At the revTPSS level, the (110) surface of NaSrAs (space group F-43m) (10.1 Å film) (remark: doubtful: it includes the strain energy of another functional's geometry) shows a specific surface energy of 0.5 J/m2.
According to r²SCAN, the (110) facet of intermetallic Ca₄ZnAl (space group P4/mmm) (13.0 Å thick film) (remark: doubtful) has a N(E) within ~0.2 eV of EF of 0.730 states/eV per atom.
At the r²SCAN level, P on the Pb site (3-fold site) in minium (Pb₃O₄) (1 out of 12) shows a c lattice constant of 6.682 Å, an average distance from the dopant site to its 3 nearest neighbors of 1.637 Å and a change in cell volume per atom of -0.584 %.
According to r²SCAN, the iron bismuth hafnium oxide FeBi₂HfO₆ (space group P2₁/c) has a mh* (harmonic average over directions) of 5.112 m_0 and a maximum local spin moment of 3.536 μB.
According to GGA-PBEsol, the (100) facet of HgCd₄SSe₄ (space group Imm2) (4.3 Å thick film) has an EA of 4.1 eV.
At the rVV10 level, AsPTe3 (space group C2/m) shows an average distance between As and its 6 nearest neighbours of 2.948 Å and an average distance between P and its 6 nearest neighbours of 2.900 Å.
According to r²SCAN+rVV10, the neutral Bi vacancy in intermetallic Li₄SrBi₂ (space group R-3m) (49-atom cell, chemical potentials of the pure elements) (remark: doubtful) has an E_f of 3.7 eV.
According to HSE06, the neutral Pt vacancy in intermetallic Mo₂RhPt (space group Pmm2) (32-atom cell, chemical potentials of the pure elements) (remark: doubtful: it includes the strain energy of another functional's geometry) has an E_f of 4.3 eV.
According to HSE06, the iridium cobalt silicide Ir₃CoSi₂ (space group Pmc2₁) has a calculated electronic band gap of 0.0 eV.
According to mTASK, a neutral Se-on-Ag antisite in LiAgGa2Se4 (space group I-4) (32-atom cell) has a M_tot per cell of 1 μB and a maximum local spin moment of 0.431 μB.
At the r²SCAN level, the neutral Sc vacancy in intermetallic Sc₃Pd₂Zn₃ (space group P-62m) (24-atom cell, chemical potentials of the pure elements) shows an E_f of 2.5 eV.
At the GGA-PBEsol level, the neutral Au vacancy (8-fold site) in intermetallic Sr₄Au₃Bi (space group I4/mmm) (supercell of 32 atoms) shows a N(E) within ~0.4 eV of EF of 0.520 states/eV per atom.
At the SevenNet-l3i5 (machine-learned potential) level, the neutral Cu vacancy in intermetallic Ba₂NiCu (space group R3m) (28-atom cell, chemical potentials of the pure elements) shows an E_f of 0.2 eV.
According to LDA, the (110) facet of intermetallic HfPt₂Au (space group P4/mmm) (4.9 Å thick film) (remark: doubtful) has a N(E) within ~0.2 eV of EF of 0.384 states/eV per atom.
According to HSE06, the (010) facet of barium strontium tungsten oxide Ba₂SrWO₆ (space group C2/m) (9.0 Å thick film) has a calculated electronic band gap of 3.6 eV.
According to PET-OMat-S+D3(BJ) (machine-learned potential), the tin platinum sulfide Sn₂PtS₆ (space group R-3) (remark: doubtful: it relaxed to a cell whose proportions differ from the given one's by over 8%) has a VRH shear modulus G of 26.51 GPa, a Hill-averaged Young's modulus of 65.04 GPa, a C11 of 148.9 GPa, a C12 of 35.92 GPa, a C13 of 21.00 GPa and a C33 of 26.42 GPa.